{"formula": "thermal ALD of RhAl on Al/Rh-terminated RhAl(110) from [RhCl(PF3)2]2, then Al(N(CH3)2)3, then H2", "case": "doses: 10 Pa for 2 s then 100 Pa for 10 s then 100 Pa for 10 s, with 5 s purges", "xc": "a mean-field microkinetic model on rev-vdW-DF2 (worse than guessing on published processes)", "remark": "this model missed its lab check; growth from the precursor alone may be false; self-limited growth", "net Al growth per cycle (300 °C) [atoms/nm²]": 30}
{"formula": "thermal ALD of Ni2Al3 on Al-terminated Ni2Al3(10-11) from Ni(dmap)2, then Al(CH3)2Cl, then H2", "case": "doses: 10 Pa for 2 s then 100 Pa for 10 s then 100 Pa for 10 s, with 5 s purges, dmap: 1-dimethylamino-2-propoxide", "xc": "a mean-field microkinetic model on r2SCAN+rVV10//rev-vdW-DF2 (worse than guessing on published processes)", "remark": "this model missed its lab check; growth from the precursor alone may be false; the precursor already loosens a ligand as it lands; the model has no sink for the precursor's carbon, so any that stays limits growth; saturation is unsure, as dense layers rebuild the surface; no growth of Ni2Al3, with solid Al2O3 favoured; that may be false, as this functional puts deposition too far uphill", "net Al growth per cycle (100 °C) [atoms/nm²]": 0.00, "net Ni growth per cycle (100 °C) [atoms/nm²]": 0.00}
{"formula": "thermal ALD of NiAl on Al-terminated NiAl(100) from Ni(CH2CHCH2)2, then Al(C2H5)3", "case": "doses: 10 Pa for 2 s then 100 Pa for 10 s, with 5 s purges", "xc": "a mean-field microkinetic model on rev-vdW-DF2 (worse than guessing on published processes)", "remark": "this model missed its lab check; growth from the precursor alone may be false; the model has no sink for the precursor's carbon, so any that stays limits growth; no growth of NiAl, with solid C favoured; that may be false, as this functional puts deposition too far uphill; the co-reactant alone keeps depositing its own metal", "net Al growth per cycle (400 °C) [atoms/nm²]": 0.026, "net Ni growth per cycle (400 °C) [atoms/nm²]": 0.00}
{"formula": "thermal ALD of CuAl on Al/Cu-terminated η2-CuAl(001) (axes b < c < a) from [Cu(Me-amd)]2, then Al(C2H5)3", "case": "doses: 10 Pa for 2 s then 100 Pa for 10 s, with 5 s purges, Me-amd: N,N'-dimethylacetamidinate", "xc": "a mean-field microkinetic model on rev-vdW-DF2 (worse than guessing on published processes)", "remark": "this model missed its lab check; growth from the precursor alone may be false; the precursor already loosens a ligand as it lands; the model has no sink for the precursor's carbon, so any that stays limits growth; no growth of CuAl; that may be false, as this functional puts deposition too far uphill", "net Al growth per cycle (100 °C) [atoms/nm²]": 0.00, "net Cu growth per cycle (100 °C) [atoms/nm²]": 0.10}